DFT results

B on Si's site next to O on N's site in Si2N2O [Cmc21] (charge 0, atom: O with 2 Si at 1.64 to 1.65 Å, part of the defect) was studied in HSE06 ΔSCF on r2SCAN geometries (remark: such values missed their lab check), where its binding-energy shift of the O 1s photoemission peak from its position in the defect-free material equals 0.39 eV.
A Ga atom (bonded to 4 O; 3.45 Å from the defect) at an O vacancy holding two H (charge 0; as two H on metals; the missing O was bonded to 4 Zn; nearest metals Zn at 1.7 Å, Zn at 1.8 Å, Zn at 2.8 Å, Zn at 2.9 Å and Zn at 3.7 Å) in amorphous GaZnO_x (Ga/Zn = 1/5) was studied in r2SCAN (remark: such values missed their lab check; a learned potential made the glass), where its NQCC C_Q for Ga-71 equals -22.0 MHz and its electric field gradient asymmetry parameter equals 0.35.
Within r2SCAN+rVV10, tetragonal (P42/nmc) ZrO2 with Y on 6.25% of the cation sites and compensating vacancies on 1.56% of the O sites, with the dopants filling adjacent cation planes in turn, normal to the polar phase's b axis (stress-free, Zr30Y2O63 cell) (remark: not checked against measurements) is found to have a Hill average of the bulk modulus, K<sub>H</sub> of 193 GPa and a shear modulus (Voigt–Reuss–Hill average) of 70 GPa.
Within DD-PBE0 on HSE06 geometries, the vacancy-Li pair (V<sub>Si</sub>–Li<sub>i</sub>) in α-quartz silicon dioxide (charge -2, spin 1/2, about C1 symmetry, nucleus: Si with 4 O at 1.59 to 1.65 Å, 3.59 Å from the atom with the most spin) (remark: HSE06, which gave the structure, may spread the hole too far) is found to have a site spin magnetisation (Voronoi-cell integration) of 0.007 electrons.
Within RPBE//rev-vdW-DF2, CoP (cobalt monophosphide) [Pnma] (remark: not checked against measurements) is found to have a ΔG<sub>f</sub> at T = 200 °C (harmonic, reference states: solid Co, black P) of -0.528 eV/atom, a ΔG<sub>f</sub> at T = 300 °C (harmonic, reference states: solid Co, black P) of -0.525 eV/atom and a ΔG<sub>f</sub> at T = 400 °C (harmonic, reference states: solid Co, black P) of -0.521 eV/atom.
Within CCSD(T)//ωB97X-D3(BJ), the gas-phase dissociative ionization e⁻ + SiH2(PMe3) → SiH(PMe3)⁺ + H + 2 e⁻ (remark: not checked against measurements) is found to have a thermodynamic threshold energy at 0 K of 9.46 eV.
cyclo[CH(SiH<sub>2</sub>)CHCHCHCH]* on Si-terminated tetragonal MoSi<sub>2</sub>(112) was studied in RPBE//rev-vdW-DF2 (remark: the same calculation in rev-vdW-DF2 missed its lab check; the surface itself rearranges; some starts fell apart, so it may be short-lived), where its energy of formation from SiH<sub>4</sub>(g), CH<sub>4</sub>(g) and H<sub>2</sub>(g) equals 6.09 eV.
the aqueous In–As oxidation reaction between H<sub>2</sub>O<sub>2</sub> and the In(OH)<sub>2</sub>(H<sub>2</sub>O)–AsH<sub>2</sub> molecular cluster model of InAs (1 M etchant, +3 explicit H2O, multi-step oxidation) was studied in ωB97M-V/SMD//B3LYP-D4 (remark: this method missed its lab check; B3LYP-D4 and ωB97M-V disagree, so the saddle may be misplaced; probably too high, as this functional overestimates saddles with a long O-O bond; the metal has fewer neighbors than in many solids, so may react far more easily than its film; the metal may hold too few waters; ωB97M-V's barriers on metals are below measured ones), where its Gibbs free energy barrier at 25 °C (largest rise from the reactants or any preceding minimum) equals 125.5 kJ mol⁻¹ and its log10 of the per-bond transition state theory rate in s⁻¹ at 25 °C in 1 M etchant equals -9.2.
Hf<sub>0.5</sub>Zr<sub>0.5</sub>O<sub>2</sub>:Ce (Pca2₁, Ce on 6.25% of cation sites) ((001) thin film under 0% epitaxial strain, equal biaxial, one Hf<sub>15</sub>Zr<sub>15</sub>Ce<sub>2</sub>O<sub>64</sub> SQS supercell, single-domain, Cartesian 1 along the longest lattice vector of the polar cell, 3 along +P with fluorite as the zero of polarization) was studied in r2SCAN+rVV10, where its frozen-ion piezoelectric constant e33 equals 0.64 C/m², its ion-relaxation contribution to e33 equals -2.24 C/m² and its clamped-ion elastic constant C33 equals 430 GPa.
The reaction P-O + H2O → P-OH + H-O of one molecule with one P-O bond in phosphorus-doped oxide (PSG) with 1 P per 8 Si (Si<sub>32</sub>P<sub>4</sub>O<sub>74</sub> cell) (site selected as typical, P–O distance 1.59 Å, first shell of 4 O for the attacked P and 2 P for the leaving O, P–O–P = 133°) was studied in transition-state theory on r2SCAN+rVV10 (remark: not checked against measurements; the glass is a bond-switching model; the highest of 2 saddles; the H passes by way of another atom; a higher saddle may lie on the way; no tunnelling or back reaction), where its log10 of the attempt frequency in s⁻¹ at 25 °C, including the zero-point energy factor equals 13.3, its log10 of the rate constant in s⁻¹ from the pre-reaction complex at 400 °C equals -3.2, its log₁₀ of the pseudo-first-order rate constant per bond in s⁻¹, in equilibrium with gas at 1 bar and 400 °C equals -6.4, its log10 of the attempt frequency in s⁻¹ at 400 °C, including the zero-point energy factor equals 12.2, its log10 of the rate constant in s⁻¹ from the pre-reaction complex at 900 °C equals 3.0 and its log₁₀ of the pseudo-first-order rate constant per bond in s⁻¹, in equilibrium with gas at 1 bar and 900 °C equals -1.6.
a rearranged F-bearing amorphous Al<sub>2</sub>O<sub>3</sub> surface in which 0.9 O atoms per nm² have each been replaced by 2 F (A = 1.11 nm² per surface cell) was studied in RPBE//r2SCAN+rVV10 (remark: one patch of a glass that a learned potential made), where its vacuum level shift relative to the unmodified surface, referenced to the electrostatic potential deep in the slab equals -0.02 eV.
Within ωB97M-V//ωB97X-D3(BJ), the gas-phase ion-pair formation e⁻ + GeH3(OtBu) → GeH3⁻ + OtBu⁺ (rearranged) + e⁻ (remark: not checked against measurements) is found to have a thermodynamic threshold energy at 0 K of 7.89 eV.
the transition state in the aqueous cleavage of the Si-O bond of Si(CH3)3-OSiH3 (a cluster model of a low-k organosilicate) by water (helped by H3PO4) (3 further explicit waters, etchant at 1 mol/L, direct path with no adduct; at this point: Si-O forms, Si-O breaks and 2 H transfers) was studied in B3LYP-D4/C-PCM, where its interatomic distance r(Si-O) for the bond to the departing group equals 2.260 Å, its magnitude of the imaginary frequency ν‡ equals 86 cm^-1, its internuclear distance of the nascent Si–O bond equals 1.919 Å and its entering group–reaction centre–leaving group angle equals 178 °.
The reaction C2H3O2* + H2 → AcOH + H* at a full inhibitor layer of acetic acid (bound by AcOH + NH2* → C2H3O2* + NH3; 4.3 per nm²) on amorphous Si3N4 with 4.3 NH2 and 4.3 NH per nm² (1.16 nm² cell, gas at 10 Pa) was studied in transition-state theory on ωB97M-V//r2SCAN+rVV10 (remark: r2SCAN+rVV10 missed its lab check on layers' densities and losses; its edge-sharing tetrahedra may be unusually reactive; one patch of a glass that a learned potential made; the loss may only thin the layer; the slab has a lower form), where its log10 of the site-normalized net reaction rate in s⁻¹ at 150 °C, with competing channels neglected equals -24.3, its log10 of the site-normalized net reaction rate in s⁻¹ at 250 °C, with competing channels neglected equals -19.3, its log10 of the site-normalized net reaction rate in s⁻¹ at 350 °C, with competing channels neglected equals -16.0 and its log10 of the site-normalized net reaction rate in s⁻¹ at 450 °C, with competing channels neglected equals -13.5.
S substituting for Ni at the (101) twin boundary in MnP-type NiSi (most stable site, one solute atom per 1.01 nm²) was studied in r2SCAN, where its shortest S-Ni distance from the solute equals 2.24 Å, its shortest S-Si distance from the solute equals 2.76 Å, its q<sub>Bader</sub> of the S solute equals -0.65 e and its Voronoi volume V<sub>V</sub> of solute S equals 15.2 Å^3.
Within PBEsol, hafnium palladium phosphide (Hf<sub>5</sub>Pd<sub>9</sub>P<sub>7</sub>) [Amm2] (r2SCAN-relaxed structure, a < c < b) is found to have a specific Sharvin conductance, (001) plane of 0.146 ×10¹⁵ S/m², a specific Sharvin conductance, (100) plane of 0.141 ×10¹⁵ S/m², a specific Sharvin conductance, (010) plane of 0.0849 ×10¹⁵ S/m², a specific Sharvin conductance, (110) plane of 0.140 ×10¹⁵ S/m², a specific Sharvin conductance, (101) plane of 0.155 ×10¹⁵ S/m² and a specific Sharvin conductance, (011) plane of 0.145 ×10¹⁵ S/m².
Within harmonic transition-state theory on optB88-vdW//rev-vdW-DF2, the reaction SiH3SiH* → SiH3* + SiH* on Si/Ti-terminated C54-TiSi2(131) (axes a < b < c) (remark: the same calculation in rev-vdW-DF2 missed its lab check on barriers) is found to have a log10 of the site-normalized backward rate constant in s⁻¹ at unit coverages, 300 °C of 6.3.
Within transition-state theory on PBE0-D3(BJ), the gas-phase reaction Ge(nPr)4 → GeH(nPr)3 + propene (remark: not checked against measurements) is found to have a log10[k∞(200 °C)/s⁻¹] of -25.2, a log10[k∞(300 °C)/s⁻¹] of -18.3 and a log10[k∞(400 °C)/s⁻¹] of -13.5.
the reaction Al(Me-amd)* → Al* + Me-amd* on Al-terminated θ-CuAl2(001) precovered with 8.2 N per nm² (1.46 nm² cell, Me-amd: N,N'-dimethylacetamidinate) was studied in RPBE//rev-vdW-DF2 (remark: the surface itself rearranges; the saddle has no imaginary mode on a rigid slab; the search may have missed a lower arrangement of the layer; may include a further rebuilding of the surface; the barrier may be too low, as DFT didn't follow the whole path; DFT didn't follow the whole path), where its activation barrier relative to the adsorbed reactant equals 1.86 eV.
Within rev-vdW-DF2, subsurface O migration toward the (111) surface of Cu (5.9 oxygen adatoms per square nanometer (3 per cell), all left on the surface but the most weakly bound, which reaches its best buried site no deeper than 2.15 Å from its best site 2.15 to 4.3 Å down) (remark: not checked against measurements; metastable, as a structure with another adatom moved lies lower; a lower minimum on the inner side makes the barrier from there higher; the saddle leads to a state with another adatom moved) is found to have a kinetic prefactor (300 °C) of 4.3e+12 s⁻¹.
Within r2SCAN+rVV10, MoCl5 adsorbed on AlN(0001) slab in which three of every four top aluminum atoms carry NH<sub>2</sub> and the fourth carries NH<sub>3</sub> (slab cell with a surface area of 1.00 nm²) (remark: includes a surface proton's move; the polar slab has an unscreened field) is found to have a shortest Mo–N distance between the molecule and the surface (Mo in the molecule, N in the surface) of 1.83 Å, a shortest Cl–H distance between the molecule and the surface (Cl in the molecule, H in the surface) of 1.93 Å, a maximum adsorption-induced Mo–Cl bond stretching in the molecule of 9 % and a net Bader charge on the adsorbed molecule of -0.87 e.
Within HSE06 ΔSCF on r2SCAN geometries, an In atom (with a share of the trapped electrons; neighbours O at 2.14, 2.18, 2.39 and 2.49 Å; nearest metal In at 3.20 Å; 1.79 Å from the defect) at an O vacancy (charge 0; the missing O was bonded to 3 In; nearest metals In at 1.8 Å, In at 1.8 Å, In at 3.0 Å, In at 3.2 Å and In at 3.5 Å) in amorphous In-Ga-Zn oxide (In:Ga:Zn = 10:1:1) (remark: not checked against measurements; a learned potential made the glass) is found to have an In 3d binding energy relative to the average for indium in the defect-free film of -0.44 eV.
The N interstitial (N<sub>i</sub>) in GeAsSe [Pnna] was studied in HSE06 (remark: a lower state may be missing; this method missed its lab check on levels), where its ZPL energy for hole capture by the -1 charge state equals 1.59 eV, its structural relaxation energy after a defect of charge -1 captures a hole equals 0.28 eV, its mean energy of the phonons coupled to hole capture by a centre of charge -1 equals 17 meV, its lower limit on the Huang–Rhys factor for hole capture by a center of charge -1 equals 16.4, its classical barrier for nonradiative hole capture in charge state -1 equals 1.55 eV and its emission peak energy for radiative hole capture in charge state -1 equals 1.31 eV.
Within PBEsol, Mn_2 cluster on the clean distorted cubic TaN(100) surface (lowest-energy structure found, unreacted with the surface) (remark: the same calculation in r2SCAN+rVV10 missed its lab check; rests on an intact structure that is metastable against reacting with the surface; a soft, vacancy-free slab, unlike the real crystal) is found to have a binding energy per atom relative to isolated adatoms (positive = bound) of 0.46 eV, an energy cost of splitting off one atom as an isolated adatom of 0.92 eV and an E<sub>bind</sub> per atom, free-atom reference (positive = stable) of 2.99 eV.
the pre-reactive complex in the gas-phase reaction of SiCl<sub>3</sub>(CH<sub>2</sub>CH<sub>2</sub>CH<sub>3</sub>) with HOSiH<sub>2</sub>OSiH<sub>2</sub>OH to give SiCl<sub>2</sub>(CH<sub>2</sub>CH<sub>2</sub>CH<sub>3</sub>)(OSiH<sub>2</sub>OSiH<sub>2</sub>OH) and HCl (singlet; second reactant: a molecular model of a pair of neighbouring silanols; surface modeled: silica) was studied in PBE0-D3(BJ)//ωB97X-D3(BJ) (remark: not checked against measurements), where its relative enthalpy at 298 K (vs. separated reactants) equals -26.7 kJ mol⁻¹.
CH<sub>2</sub>C(C)C(C)CHCHCC* → CH<sub>2</sub>C(C)C(C)CHCHC* + C* on Ru(0001) was studied in harmonic transition-state theory on optB88-vdW//rev-vdW-DF2 (remark: the same calculation in rev-vdW-DF2 missed its lab check on barriers), where its base-10 logarithm of the forward reaction rate constant in s⁻¹ at 200 °C equals 2.3, its base-10 logarithm of the forward reaction rate constant in s⁻¹ at 300 °C equals 4.1, its base-10 logarithm of the forward reaction rate constant in s⁻¹ at 400 °C equals 5.4 and its log10 of the site-normalized backward rate constant in s⁻¹ at unit coverages, 300 °C equals -1.0.
Within harmonic transition-state theory on r2SCAN+rVV10//rev-vdW-DF2, the reaction Rh(acac)(cod)* → Rh(cyclo[CH2CH2CHCHCH2CHCHCH])(acac)* + H* on Rh(111) precovered with 10.2 H per nm² (1.57 nm² cell, acac: acetylacetonate, cod: 1,5-cyclooctadiene) (remark: the same calculation in rev-vdW-DF2 missed its lab check on clean surfaces' barriers; the slab's lower magnetic state isn't used; may be too fast, as any rise to the separated fragments isn't counted) is found to have a base-10 logarithm of the forward reaction rate constant in s⁻¹ at 200 °C of 5.0, a base-10 logarithm of the forward reaction rate constant in s⁻¹ at 300 °C of 6.4 and a base-10 logarithm of the forward reaction rate constant in s⁻¹ at 400 °C of 7.3.
Within LDA on r2SCAN+rVV10 geometries, La in place of Zr paired with a vacancy of O at the 180° domain wall on (010) in polar orthorhombic (Pca21) ZrO2 (with the tetragonal pattern reversed and the polar layers in register, which is locally Pbca, charge +1, defect at (0, 0, 0) and (-0.25, -0.25, 0.25) of the non-polar parent's cell, 3-fold O site, one defect per 54 Å² of wall, wall moving with oxygen crossing the cation plane) (remark: not checked against measurements) is found to have a pristine-wall migration barrier for the same area of wall of 0.690 eV.
Within transition-state theory on optB88-vdW//r2SCAN+rVV10, the reaction O-[C3H9Si]* + Ru(EtCp)2 → O-Ru(EtCp)* + [C3H9Si]EtCp (Ru(EtCp)2 = bis(ethylcyclopentadienyl)ruthenium) at a full inhibitor layer of (dimethylamino)trimethylsilane (bound by SiMe3(NMe2) + H* → SiC3H9* + C2H7N; 3.4 per nm²) on a-TiO<sub>2</sub> with a surface OH coverage of 4.1 per nm² (cell footprint 1.46 nm², gas pressure set to 10 Pa) (remark: not checked against measurements; a higher saddle may lie on the way; one patch of a glass that a learned potential made; with estimated vibrations) is found to have an Arrhenius activation energy for reaction from the adsorbed state (250 °C) of 3.95 eV, a log10 of the first-order rate constant for reaction of the adsorbed species, in s⁻¹, at 250 °C of -25.3, a log10(k_−1/s⁻¹) for the reverse step at 250 °C of 4.3 and a log10 of the reactive uptake coefficient at 250 °C of -35.3.
Within PBEsol on r2SCAN geometries, Pb-for-Pd substitution in amorphous Pd<sub>78</sub>Cu<sub>6</sub>Si<sub>16</sub> (averaged over the different sites) (remark: not checked against measurements; a learned potential made the glass; only 2 sites gave a value; sites were chosen for an easy hop of the host's atom) is found to have a binding energy with an adjacent palladium vacancy, positive when binding is favorable of 0.28 eV and an activation barrier for a jump into an adjacent vacant Pd site of 0.55 eV.
Within rev-vdW-DF2//r2SCAN+rVV10, dicarbonyl(methylcyclopentadienyl)(nitrosyl)molybdenum adsorbed on hydroxylated monoclinic ZrO<sub>2</sub>(-111) with 4.5 bridging OH nm⁻² (slab cell with a surface area of 1.33 nm²) (remark: not checked against measurements) is found to have an E<sub>ads</sub> of the molecule (negative = bound) of -0.82 eV.
the NC<sub>4</sub>H<sub>8</sub>⁻ + Si DEA channel of gaseous Si(NC<sub>4</sub>H<sub>8</sub>) (ligand: pyrrolidino) was studied in B2GP-PLYP-D3(BJ)//ωB97X-D3(BJ) (remark: not checked against measurements), where its thermodynamic threshold energy at 0 K equals 3.36 eV.